Simulation summary

With DFT (r2SCAN), we obtain for interstitial zirconium (Zr_i) in monoclinic zirconia (space group P2_1/c) (net charge +4 e) a QTAIM charge of a single Zr atom 0.0 Å away from the defect centre of 2.44 e, an O Bader charge (mean of 2 atoms, 2.0 Å from defect centre) of -1.30 e, an O Bader charge (mean of 2 atoms, 2.1 Å from defect centre) of -1.33 e, a QTAIM charge of a single O atom 2.2 Å away from the defect centre of -1.34 e, a QTAIM charge of a single O atom 2.4 Å away from the defect centre of -1.37 e and a QTAIM charge of a single O atom 2.5 Å away from the defect centre of -1.37 e.